Within r2SCAN ΔSCF on r2SCAN+rVV10 geometries, a surface Rh atom (bonded to 9 Rh, and to C of the adsorbate; 0.1 Å above the adsorbate-free surface's top heavy atom) beside reacted GaEt3 (split into C2H5Ga (on Rh) and 2 × C2H5 (on Rh)) on clean Rh(111) surface (θ = 1.01 nm⁻²) (remark: its lab check passed, but had no case like this; other products may be lower) is found to have a Rh 3d5/2 BE (vs. EF, one-point calibration to experiment) of 307.07 eV, a ΔBE(Rh 3d5/2) vs. the substrate peak of -0.15 eV, an initial-state contribution to the substrate-referenced rhodium 3d5/2 binding-energy shift of -0.34 eV and a final-state (screening) contribution to the Rh 3d5/2 binding energy shift from the substrate line of 0.19 eV.